| Compound | Symmetry | Case | Functional | Remark | Result |
|---|---|---|---|---|---|
| beta-gallia | - | N at the O position, charge 0, spin 1/2, on the O site with 3 Ga at a mean 1.87 Å, about Cs symmetry, nucleus: Ga with 4 O at 1.83 to 1.86 Å, 3.39 Å from the atom with the most spin, mean of 2 alike | r2SCAN on HSE06 geometries | the sign means little, as η is near 1 | ⁶⁹Ga quadrupole coupling constant 14.1 MHz |
| InGaZnO4 | P2/m | Al on Ga's site next to interstitial O, Ga and Zn ordered in rows, charge +1, spin 1/2, about Cs symmetry, nucleus: Ga with 5 O at 1.89 to 2.06 Å, 4.28 Å from the atom with the most spin | PBEsol on HSE06 geometries | - | ⁶⁹Ga quadrupole coupling constant 14.4 MHz; spin-up minus spin-down electron count in the atom's Voronoi cell 0.000 electrons |
| gallium(III) nitride | - | B–vacancy defect pair (B$_{\mathrm{Ga}}$–V$_{\mathrm{Ga}}$), charge 0, spin 3/2, about C1 symmetry, nucleus: Ga with 4 N at 1.92 to 1.95 Å, 5.44 Å from the atom with the most spin | DD-PBE0 on HSE06 geometries | - | ⁶⁹Ga quadrupole coupling constant 10.6 MHz; spin-up minus spin-down electron count in the atom's Voronoi cell -0.005 electrons |